Calculated properties

Q: What does HSE06-D3(BJ)//r2SCAN+rVV10 give for the reaction [C2H3O2]* + Ru(chd)(CO)3 → [C2H3O2]Ru(chd)(CO)2* + CO (Ru(chd)(CO)3 = tricarbonyl(1,3-cyclohexadiene)ruthenium) at a full inhibitor layer of acetic acid (bound by AcOH + OH* → C2H3O2* + H2O; 3.4 per nm²) on amorphous SiO2 with 4.1 OH/nm² (simulation cell cross-section 1.45 nm²) (remark: not checked against measurements; from a constrained structure, not a true saddle; one patch of a glass that a learned potential made; the slab has a lower form)?
A: The transition-state energy (relative to the separated reactants) is 1.08 eV and the activation barrier (from the adsorbed state) is 1.83 eV.